Calculations on monoclinic PaHI6 (C2/m, #12) with r2SCAN+rVV10 yield a hole effective mass at 8° from [101] of 0.75 m_0, a b-axis hole mass mh,b of 0.87 m_0 and a hole effective mass at 7° from [10−1] of 10 m_0.

Calculations on triclinic C12H17PS (P1, #1) with r2SCAN+rVV10 yield a hole effective mass at 8° from [11−1] of 3.5 m_0 and a hole effective mass at 21° from [1−11] of 17 m_0.

Calculations on triclinic NaIBr3 (P-1, #2) with r2SCAN+rVV10 yield an effective mass of holes at 16° to the bc-plane normal of 0.47 m_0, a hole effective mass at 19° from the normal to the ac plane of 2.1 m_0 and a hole effective mass at 18° from the c axis of 12 m_0.

Calculations on rhombohedral K2PbMnI6 (R-3, #148) with r2SCAN+U+rVV10 yield a basal-plane hole effective mass of 3.5 m_0 and a hole effective mass along the c axis of 2.9 m_0.

Calculations on orthorhombic aluminum orthoarsenate (Cmcm, #63) with r2SCAN yield a hole effective mass along the a axis of 0.97 m_0, a hole effective mass along the c axis of 8.4 m_0 and a b-axis hole mass mh,b of 21 m_0.

With r2SCAN, we obtain for orthorhombic LaScS3 (Pnma, #62) a b-axis hole mass mh,b of 0.30 m_0, a hole effective mass along the a axis of 1.1 m_0 and a hole effective mass along the c axis of 1.2 m_0.

With r2SCAN+rVV10, we obtain for orthorhombic Ba3P4 (Fdd2, #43) a b-axis hole mass mh,b of 0.86 m_0, a hole effective mass along the c axis of 0.98 m_0 and a hole effective mass along the a axis of 1.1 m_0.

Calculations on orthorhombic CaLaCuSeS2 (Cmcm, #63) with r2SCAN yield a hole effective mass along the a axis of 0.73 m_0, a hole effective mass along the c axis of 2.2 m_0 and a b-axis hole mass mh,b of 15 m_0.

Calculations on Pb2UF8 (I4/mmm) with r2SCAN+U yield a basal-plane hole effective mass of 6.7 m_0 and a hole effective mass along the c axis of 3.2 m_0.

Calculations on rhombohedral TiP2Se6 (R3, #146) with r2SCAN+rVV10 yield a basal-plane hole effective mass of 1.2 m_0 and a hole effective mass along the c axis of 5.2 m_0.

With r2SCAN+U, we obtain for monoclinic Fe2Si2O7 (P21/c, #14) a hole effective mass mh* at 7° from [100] of 8.8 m_0, a b-axis hole mass mh,b of 28 m_0 and a hole effective mass at 7 degrees from the direction perpendicular to the ab plane of 30 m_0.

With r2SCAN+rVV10, we obtain for KCmTe4 (P4/nbm) a basal-plane hole effective mass of 0.36 m_0 and a hole effective mass along the c axis of 21 m_0.